First-principles data

formula	system	theory	O displacement from the ideal lattice site [angstrom]
w-AlN	O(N) defect, charge -1, O relaxed off the site	r²SCAN	0.89